Calculated properties

Compound; Space group; Case; Functional; Remark; Result
BaCuScS3; Cmcm; -; r2SCAN; -; lowest antisite pair formation energy 2.34 eV
SnO; Pmn21; scheme: MBD-FI, parts: layers; HSE06+TS (on r²SCAN+rVV10's structures); -; HSE06 exfoliation energy E_exf with TS dispersion correction 26.1 meV Å⁻²
(1 2 1)-oriented LaMoO3 surface; Pnma; -; PET-MAD, on structures that it relaxed and DFT didn't; on (121), next to La, Mo and O; "energy barrier for dissociating gaseous N2 on the surface from a machine learning force field (MLFF), with structures optimised by the same model 2.52 eV; N2 dissociation barrier from the adsorbed state, with energies and relaxed structures from a machine-learned interatomic potential 4.11 eV; transition-state energy for N2 dissociation (MLIP energies and geometries) 2.52 eV"
(1 0 0)-oriented NaH surface; Fm-3m; -; r2SCAN; -; surface formation energy 0.25 J m⁻²
Li3CuF6; R-3; -; r²SCAN+U+rVV10; -; formation enthalpy -2.57 eV per atom
ScInS3; P21/m; -; r²SCAN+rVV10; -; "interlayer slip barrier per unit area 1.54 meV Å⁻²; interlayer sliding barrier (at the harder gap if there are two) 1.54 meV Å⁻²"
ZrHg; P4/mmm; -; r²SCAN+rVV10; the magnetic order is undecided; magnetization M 0.00 μB per atom
(1 0 1)-oriented Hf24CrSi15 surface; Imm2; -; r2SCAN; -; surface formation energy 2.28 J m⁻²